Computed values

reaction CH3C(C)C(CH2)O* + O* → CH3C(C)C(CH)O* + OH* on the Ru(0001) surface; r²SCAN+rVV10//rev-vdW-DF2 (remark: not checked against measurements); energy change of the surface reaction, each species adsorbed on its own 0.87 eV
bare W(110), reaction [S]* + Zr(NMe2)4 → NMe2* + [S]Zr(NMe2)3* (Zr(NMe2)4 = tetrakis(dimethylamido)zirconium) at a full inhibitor layer of butanethiol (bound by BuSH → C4H9* + S* + ½ H2; 2.7 per nm²), 1.48 nm² cell; rev-vdW-DF2//r²SCAN+rVV10 (remark: not checked against measurements); reaction energy with the products still adsorbed, referenced to the separated reactants -0.12 eV; reaction energy including product desorption, relative to the separated reactants 4.01 eV
reaction Ir(EtCp)(chd)* + O* → Ir(EtCp)* + cyclo[CH(O)CHCH2CH2CHCH]* on Ir(211), chd: 1,3-cyclohexadiene; optB88-vdW//rev-vdW-DF2 (remark: this method puts whole depositions too far uphill); energy change of the surface reaction, each species adsorbed on its own -0.04 eV
SiH4* → SiH3* + H* on F-precovered, Si-terminated tetragonal MoSi2(112) (14.5 F/nm²), supercell area of 1.24 nm²; RPBE//rev-vdW-DF2 (remark: not checked against measurements; the surface itself rearranges; the layer rearranges into a higher form than its reference, and a lower one may exist; an adsorbed state may be short-lived; the layer has a lower arrangement that the search missed; may include a further rebuilding of the surface); energy change of the surface reaction, each species adsorbed on its own 0.57 eV
splitting of surface-bound Si2H6 into 2 surface-bound SiH3 fragments on molybdenum(110) with a pre-existing fluorine coverage of 10.7 atoms per nm², supercell area of 1.12 nm²; rev-vdW-DF2 (remark: not checked against measurements; the layer rearranges into a higher form than its reference, and a lower one may exist; an adsorbed state may be short-lived; it may split as it lands; the layer has a lower arrangement that the search missed); energy change of the surface reaction, each species adsorbed on its own -3.04 eV
(101) surface of α-cristobalite SiO2 with 4.9 single Si-OH groups per nm², reaction O-H* + MoOCl4 → O-MoOCl3* + HCl, surface cell area 1.63 nm²; rev-vdW-DF2//r²SCAN+rVV10 (remark: not checked against measurements); reaction energy with the products still adsorbed, referenced to the separated reactants -0.56 eV; reaction energy including product desorption, relative to the separated reactants -0.14 eV; energy required to desorb the gaseous product 0.42 eV
adsorbed Si2H6 + adsorbed Cl → adsorbed SiH3SiH2 + adsorbed HCl on Si-terminated C54-TiSi2(111); RPBE//rev-vdW-DF2 (remark: not checked against measurements); energy change of the surface reaction, each species adsorbed on its own 0.49 eV
loss of the CH3CH(CH2)CH3 ligand from Al(CH3CH(CH2)CH3)Br2* to form AlBr2* and CH3CH(CH2)CH3* on the Al-terminated (110) surface of Al3Ti; r²SCAN+rVV10//rev-vdW-DF2 (remark: this method puts whole depositions too far uphill); energy change of the surface reaction, each species adsorbed on its own 0.33 eV
C2H5(a) → C2H4(a) + H(a) on the Cu(111) facet; rev-vdW-DF2 (remark: not checked against measurements); energy change of the surface reaction, each species adsorbed on its own 0.10 eV